Relaxed structures from a DFT study of the etch step *OH + *OH → *O + H2O(g) (H2O forming from OH and a neighbouring OH; once the site has reacted with 2 HF) on bare wurtzite ZnO(10-10)

They can include metastable forms, forms that only their symmetry keeps from distorting, and reference structures, such as a clean host or a free molecule. Many lattices were held, and may come from another functional. Learned potentials proposed many of the starting structures, and made any amorphous part.

A slab (2 F, 2 H, 64 O and 64 Zn atoms), relaxed in r2SCAN+rVV10 with the first 64 atoms held:
132
Lattice="12.9027 0 0 0 10.3924 0 0 0 22.5" pbc="T T F"
O 1.611 1.972 6
O 4.837 1.972 6
O 8.062 1.972 6
O 11.288 1.972 6
O 1.611 7.168 6
O 4.837 7.168 6
O 8.062 7.168 6
O 11.288 7.168 6
Zn 1.607 0.163 6.344
Zn 4.833 0.163 6.344
Zn 8.059 0.163 6.344
Zn 11.284 0.163 6.344
Zn 1.607 5.359 6.344
Zn 4.833 5.359 6.344
Zn 8.059 5.359 6.344
Zn 11.284 5.359 6.344
Zn 3.224 2.578 6.815
Zn 6.45 2.578 6.815
Zn 9.675 2.578 6.815
Zn 12.901 2.578 6.815
Zn 3.224 7.774 6.815
Zn 6.45 7.774 6.815
Zn 9.675 7.774 6.815
Zn 12.901 7.774 6.815
O 3.22 4.541 6.964
O 6.446 4.541 6.964
O 9.671 4.541 6.964
O 12.897 4.541 6.964
O 3.22 9.737 6.964
O 6.446 9.737 6.964
O 9.671 9.737 6.964
O 12.897 9.737 6.964
O 0.003 1.941 8.765
O 3.228 1.941 8.765
O 6.454 1.941 8.765
O 9.68 1.941 8.765
O 0.003 7.137 8.765
O 3.228 7.137 8.765
O 6.454 7.137 8.765
O 9.68 7.137 8.765
Zn -0.001 5.179 8.878
Zn 3.225 5.179 8.878
Zn 6.45 5.179 8.878
Zn 9.676 5.179 8.878
Zn -0.001 10.376 8.878
Zn 3.225 10.376 8.878
Zn 6.45 10.376 8.878
Zn 9.676 10.376 8.878
Zn 1.616 2.556 9.675
Zn 4.841 2.556 9.675
Zn 8.067 2.556 9.675
Zn 11.293 2.556 9.675
Zn 1.616 7.752 9.675
Zn 4.841 7.752 9.675
Zn 8.067 7.752 9.675
Zn 11.293 7.752 9.675
O 1.612 4.53 9.758
O 4.838 4.53 9.758
O 8.064 4.53 9.758
O 11.289 4.53 9.758
O 1.612 9.726 9.758
O 4.838 9.726 9.758
O 8.064 9.726 9.758
O 11.289 9.726 9.758
O 4.826 1.935 11.541
O 8.098 1.927 11.535
O 1.632 1.967 11.596
O 11.256 1.955 11.597
Zn 8.101 5.149 11.636
Zn 1.618 5.165 11.624
Zn 4.814 5.187 11.607
Zn 11.287 5.151 11.647
O 1.627 7.132 11.562
O 4.808 7.149 11.569
O 8.086 7.123 11.566
O 11.322 7.129 11.57
Zn 8.079 10.349 11.645
Zn 1.61 10.376 11.629
Zn 4.863 10.354 11.639
Zn 11.273 10.364 11.646
Zn 6.469 2.596 12.378
Zn 6.454 7.745 12.436
Zn 3.27 2.538 12.519
Zn 12.887 2.564 12.458
O 6.431 4.567 12.503
Zn 0.034 7.797 12.491
Zn 3.198 7.831 12.489
Zn 9.705 7.772 12.461
O 6.464 9.693 12.521
O 0 9.763 12.537
O 3.228 9.791 12.548
Zn 9.629 2.558 12.565
O 0.024 4.533 12.562
O 3.23 4.517 12.569
O 9.689 4.528 12.58
O 9.68 9.735 12.58
O 6.488 1.927 14.167
O 12.9 1.949 14.4
Zn 6.552 5.135 14.38
Zn 12.811 5.234 14.423
Zn 3.258 5.256 14.366
O 6.425 7.099 14.365
O 9.709 7.095 14.368
O 0.044 7.165 14.375
O 3.261 7.174 14.367
Zn 6.517 10.39 14.44
O 3.296 2.001 14.486
O 9.563 1.965 14.496
Zn 9.679 5.114 14.55
Zn 0.02 10.322 14.493
Zn 3.203 10.36 14.494
Zn 9.653 10.381 14.542
Zn 1.617 2.648 15.041
Zn 11.232 2.696 15.029
Zn 8.077 7.889 14.973
Zn 4.86 8.046 14.955
Zn 11.312 7.957 14.987
Zn 5 2.4 15.32
O 4.836 4.485 15.317
O 11.326 4.521 15.347
O 1.638 4.557 15.309
O 8.052 4.563 15.348
O 1.623 9.734 15.313
O 8.055 9.696 15.323
O 11.29 9.777 15.315
O 4.869 9.859 15.284
Zn 7.879 2.674 15.353
Zn 1.641 7.857 15.426
H 1.642 5.19 16.114
H 4.925 4.747 16.244
F 6.346 2.423 16.712
F 1.74 6.517 16.778

A slab (2 F, 2 H, 64 O and 64 Zn atoms), relaxed in r2SCAN+rVV10 with the first 64 atoms held:
132
Lattice="12.9027 0 0 0 10.3924 0 0 0 22.5" pbc="T T F"
O 1.611 1.972 6
O 4.837 1.972 6
O 8.062 1.972 6
O 11.288 1.972 6
O 1.611 7.168 6
O 4.837 7.168 6
O 8.062 7.168 6
O 11.288 7.168 6
Zn 1.607 0.163 6.344
Zn 4.833 0.163 6.344
Zn 8.059 0.163 6.344
Zn 11.284 0.163 6.344
Zn 1.607 5.359 6.344
Zn 4.833 5.359 6.344
Zn 8.059 5.359 6.344
Zn 11.284 5.359 6.344
Zn 3.224 2.578 6.815
Zn 6.45 2.578 6.815
Zn 9.675 2.578 6.815
Zn 12.901 2.578 6.815
Zn 3.224 7.774 6.815
Zn 6.45 7.774 6.815
Zn 9.675 7.774 6.815
Zn 12.901 7.774 6.815
O 3.22 4.541 6.964
O 6.446 4.541 6.964
O 9.671 4.541 6.964
O 12.897 4.541 6.964
O 3.22 9.737 6.964
O 6.446 9.737 6.964
O 9.671 9.737 6.964
O 12.897 9.737 6.964
O 0.003 1.941 8.765
O 3.228 1.941 8.765
O 6.454 1.941 8.765
O 9.68 1.941 8.765
O 0.003 7.137 8.765
O 3.228 7.137 8.765
O 6.454 7.137 8.765
O 9.68 7.137 8.765
Zn -0.001 5.179 8.878
Zn 3.225 5.179 8.878
Zn 6.45 5.179 8.878
Zn 9.676 5.179 8.878
Zn -0.001 10.376 8.878
Zn 3.225 10.376 8.878
Zn 6.45 10.376 8.878
Zn 9.676 10.376 8.878
Zn 1.616 2.556 9.675
Zn 4.841 2.556 9.675
Zn 8.067 2.556 9.675
Zn 11.293 2.556 9.675
Zn 1.616 7.752 9.675
Zn 4.841 7.752 9.675
Zn 8.067 7.752 9.675
Zn 11.293 7.752 9.675
O 1.612 4.53 9.758
O 4.838 4.53 9.758
O 8.064 4.53 9.758
O 11.289 4.53 9.758
O 1.612 9.726 9.758
O 4.838 9.726 9.758
O 8.064 9.726 9.758
O 11.289 9.726 9.758
O 1.588 1.932 11.534
O 4.877 1.937 11.541
O 8.051 1.965 11.598
O 11.322 1.956 11.598
Zn 8.066 5.148 11.647
Zn 1.583 5.164 11.616
Zn 4.858 5.185 11.61
Zn 11.3 5.151 11.65
O 1.603 7.125 11.554
O 4.847 7.145 11.565
O 8.066 7.127 11.574
O 11.323 7.129 11.573
Zn 1.606 10.354 11.635
Zn 4.851 10.356 11.637
Zn 8.078 10.373 11.638
Zn 11.3 10.364 11.644
Zn 3.228 2.569 12.371
Zn 9.701 7.766 12.447
Zn 6.423 2.57 12.532
Zn 9.693 2.59 12.462
O 3.231 4.541 12.497
Zn 0.035 7.797 12.513
Zn 3.2 7.776 12.46
Zn 6.455 7.794 12.456
O 3.232 9.722 12.495
O 9.683 9.733 12.546
Zn 0.05 2.535 12.559
O 0.012 4.51 12.572
O 6.433 4.546 12.583
O 9.677 4.554 12.579
O 0.001 9.761 12.569
O 6.468 9.755 12.561
O 3.199 1.91 14.167
Zn 3.199 5.202 14.314
O 3.259 7.125 14.336
O 9.686 1.953 14.387
Zn 12.826 5.187 14.448
O 0.039 7.128 14.385
O 6.429 7.145 14.394
O 9.69 7.134 14.376
Zn 3.172 10.345 14.421
Zn 6.473 0.012 14.494
O 0.125 1.957 14.507
O 6.385 2.007 14.477
Zn 6.512 5.19 14.456
Zn 9.685 5.163 14.543
Zn 0.051 10.338 14.536
Zn 9.696 10.366 14.49
Zn 8.07 2.744 15.029
Zn 11.345 2.692 15.027
Zn 4.804 8.039 14.96
Zn 8.073 7.963 14.975
Zn 11.333 7.953 14.984
Zn 4.684 2.416 15.303
O 1.624 4.522 15.299
O 4.808 4.495 15.321
O 11.293 4.518 15.347
O 1.642 9.676 15.307
O 8.073 9.778 15.311
O 11.302 9.773 15.317
O 4.829 9.852 15.285
Zn 1.791 2.536 15.367
O 8.05 4.569 15.37
Zn 1.652 7.811 15.434
H 1.677 5.136 16.101
H 4.702 4.749 16.248
F 3.286 2.463 16.698
F 1.826 6.5 16.788

A slab (2 F, 2 H, 64 O and 64 Zn atoms), relaxed in r2SCAN+rVV10 with the first 64 atoms held:
132
Lattice="12.9027 0 0 0 10.3924 0 0 0 22.5" pbc="T T F"
O 1.611 1.972 6
O 4.837 1.972 6
O 8.062 1.972 6
O 11.288 1.972 6
O 1.611 7.168 6
O 4.837 7.168 6
O 8.062 7.168 6
O 11.288 7.168 6
Zn 1.607 0.163 6.344
Zn 4.833 0.163 6.344
Zn 8.059 0.163 6.344
Zn 11.284 0.163 6.344
Zn 1.607 5.359 6.344
Zn 4.833 5.359 6.344
Zn 8.059 5.359 6.344
Zn 11.284 5.359 6.344
Zn 3.224 2.578 6.815
Zn 6.45 2.578 6.815
Zn 9.675 2.578 6.815
Zn 12.901 2.578 6.815
Zn 3.224 7.774 6.815
Zn 6.45 7.774 6.815
Zn 9.675 7.774 6.815
Zn 12.901 7.774 6.815
O 3.22 4.541 6.964
O 6.446 4.541 6.964
O 9.671 4.541 6.964
O 12.897 4.541 6.964
O 3.22 9.737 6.964
O 6.446 9.737 6.964
O 9.671 9.737 6.964
O 12.897 9.737 6.964
O 0.003 1.941 8.765
O 3.228 1.941 8.765
O 6.454 1.941 8.765
O 9.68 1.941 8.765
O 0.003 7.137 8.765
O 3.228 7.137 8.765
O 6.454 7.137 8.765
O 9.68 7.137 8.765
Zn -0.001 5.179 8.878
Zn 3.225 5.179 8.878
Zn 6.45 5.179 8.878
Zn 9.676 5.179 8.878
Zn -0.001 10.376 8.878
Zn 3.225 10.376 8.878
Zn 6.45 10.376 8.878
Zn 9.676 10.376 8.878
Zn 1.616 2.556 9.675
Zn 4.841 2.556 9.675
Zn 8.067 2.556 9.675
Zn 11.293 2.556 9.675
Zn 1.616 7.752 9.675
Zn 4.841 7.752 9.675
Zn 8.067 7.752 9.675
Zn 11.293 7.752 9.675
O 1.612 4.53 9.758
O 4.838 4.53 9.758
O 8.064 4.53 9.758
O 11.289 4.53 9.758
O 1.612 9.726 9.758
O 4.838 9.726 9.758
O 8.064 9.726 9.758
O 11.289 9.726 9.758
O 1.616 7.116 11.541
O 8.065 1.937 11.575
O 1.613 1.959 11.564
O 4.818 1.965 11.576
O 11.316 1.965 11.578
Zn 1.614 5.153 11.626
O 4.836 7.119 11.564
O 8.068 7.135 11.568
O 11.304 7.119 11.564
Zn 1.614 10.383 11.615
Zn 4.868 10.383 11.616
Zn 11.263 10.383 11.615
Zn 4.839 5.143 11.65
Zn 11.302 5.142 11.65
Zn 8.069 5.155 11.652
Zn 8.063 10.349 11.654
Zn 9.694 7.776 12.449
Zn 0.034 2.582 12.531
Zn 3.194 2.586 12.52
Zn 6.443 2.576 12.472
Zn 9.687 2.577 12.468
Zn 0.027 7.764 12.457
Zn 3.208 7.759 12.455
Zn 6.445 7.775 12.452
O 3.237 9.723 12.466
O 12.894 9.727 12.468
O 6.453 4.54 12.568
O 9.686 4.54 12.566
O 0.027 4.559 12.607
O 3.206 4.562 12.603
O 6.447 9.742 12.571
O 9.683 9.741 12.566
Zn 3.37 10.297 14.338
Zn 12.765 10.299 14.344
O 3.238 1.899 14.368
O 12.898 1.901 14.38
O 6.426 1.955 14.394
O 9.705 1.952 14.39
O 6.463 7.122 14.367
O 9.68 7.121 14.362
O 0.076 7.225 14.368
O 3.172 7.23 14.368
Zn 6.465 5.153 14.526
Zn 9.678 5.153 14.523
Zn 3.278 5.267 14.462
Zn 12.866 5.261 14.468
Zn 6.45 10.377 14.532
Zn 9.681 10.373 14.529
Zn 8.066 2.732 15.003
Zn 4.785 2.769 15.028
Zn 11.34 2.764 15.031
Zn 4.844 7.899 15.017
Zn 11.305 7.892 15.011
Zn 8.074 7.957 14.984
O 1.616 10.009 15.216
O 8.072 4.548 15.346
O 4.819 4.593 15.334
O 11.322 4.59 15.335
Zn 1.625 8.09 15.344
O 11.276 9.714 15.348
O 8.066 9.768 15.337
O 4.854 9.721 15.355
Zn 1.62 1.617 15.484
O 1.622 4.941 15.603
H 1.632 4.083 16.182
H 1.625 5.778 16.268
F 1.65 2.852 16.873
F 1.63 6.968 16.882

A slab (2 F, 63 O and 64 Zn atoms), relaxed in r2SCAN+rVV10 with the first 64 atoms held:
129
Lattice="12.9027 0 0 0 10.3924 0 0 0 22.5" pbc="T T F"
O 1.611 1.972 6
O 4.837 1.972 6
O 8.062 1.972 6
O 11.288 1.972 6
O 1.611 7.168 6
O 4.837 7.168 6
O 8.062 7.168 6
O 11.288 7.168 6
Zn 1.607 0.163 6.344
Zn 4.833 0.163 6.344
Zn 8.059 0.163 6.344
Zn 11.284 0.163 6.344
Zn 1.607 5.359 6.344
Zn 4.833 5.359 6.344
Zn 8.059 5.359 6.344
Zn 11.284 5.359 6.344
Zn 3.224 2.578 6.815
Zn 6.45 2.578 6.815
Zn 9.675 2.578 6.815
Zn 12.901 2.578 6.815
Zn 3.224 7.774 6.815
Zn 6.45 7.774 6.815
Zn 9.675 7.774 6.815
Zn 12.901 7.774 6.815
O 3.22 4.541 6.964
O 6.446 4.541 6.964
O 9.671 4.541 6.964
O 12.897 4.541 6.964
O 3.22 9.737 6.964
O 6.446 9.737 6.964
O 9.671 9.737 6.964
O 12.897 9.737 6.964
O 0.003 1.941 8.765
O 3.228 1.941 8.765
O 6.454 1.941 8.765
O 9.68 1.941 8.765
O 0.003 7.137 8.765
O 3.228 7.137 8.765
O 6.454 7.137 8.765
O 9.68 7.137 8.765
Zn -0.001 5.179 8.878
Zn 3.225 5.179 8.878
Zn 6.45 5.179 8.878
Zn 9.676 5.179 8.878
Zn -0.001 10.376 8.878
Zn 3.225 10.376 8.878
Zn 6.45 10.376 8.878
Zn 9.676 10.376 8.878
Zn 1.616 2.556 9.675
Zn 4.841 2.556 9.675
Zn 8.067 2.556 9.675
Zn 11.293 2.556 9.675
Zn 1.616 7.752 9.675
Zn 4.841 7.752 9.675
Zn 8.067 7.752 9.675
Zn 11.293 7.752 9.675
O 1.612 4.53 9.758
O 4.838 4.53 9.758
O 8.064 4.53 9.758
O 11.289 4.53 9.758
O 1.612 9.726 9.758
O 4.838 9.726 9.758
O 8.064 9.726 9.758
O 11.289 9.726 9.758
O 1.62 7.097 11.527
O 4.86 7.112 11.545
O 11.287 7.113 11.547
O 4.845 1.95 11.563
O 8.071 1.923 11.566
O 11.297 1.948 11.562
O 1.621 1.964 11.594
O 8.074 7.123 11.559
Zn 1.62 10.375 11.628
Zn 4.866 10.367 11.626
Zn 11.272 10.365 11.626
Zn 1.623 5.13 11.658
Zn 4.824 5.143 11.665
Zn 8.072 5.147 11.658
Zn 11.312 5.143 11.662
Zn 8.07 10.336 11.655
Zn 0.02 7.756 12.409
Zn 3.223 7.757 12.403
Zn 6.458 7.765 12.445
Zn 9.69 7.766 12.445
Zn 3.248 2.613 12.474
Zn 6.463 2.572 12.458
Zn 9.681 2.57 12.459
Zn 12.895 2.61 12.47
O 3.242 9.721 12.483
O 12.899 9.719 12.483
O 6.451 4.53 12.576
O 9.69 4.529 12.577
O 0.018 4.561 12.636
O 3.219 4.563 12.646
O 6.453 9.731 12.573
O 9.686 9.731 12.575
O 3.364 1.805 14.33
O 12.777 1.803 14.327
O 0.008 7.198 14.293
O 3.245 7.203 14.285
O 6.444 1.942 14.381
O 9.699 1.941 14.382
O 6.496 7.101 14.352
O 9.657 7.098 14.351
Zn 3.34 10.188 14.417
Zn 12.806 10.186 14.417
Zn 6.443 5.144 14.532
Zn 9.698 5.142 14.534
Zn 6.45 10.365 14.53
Zn 9.696 10.366 14.533
Zn 0.069 5.268 14.595
Zn 3.159 5.275 14.618
Zn 1.619 1.972 14.92
Zn 8.071 2.729 15
Zn 4.841 2.796 15.006
Zn 11.303 2.794 15.007
F 1.612 3.962 15.012
Zn 4.879 7.876 14.985
Zn 11.274 7.872 14.987
Zn 8.078 7.965 14.988
Zn 1.629 7.927 15.249
O 1.621 9.845 15.237
O 8.07 4.542 15.345
O 8.073 9.771 15.342
O 4.783 4.598 15.367
O 11.358 4.596 15.367
O 4.885 9.683 15.385
O 11.26 9.679 15.385
F 1.646 6.193 16.103
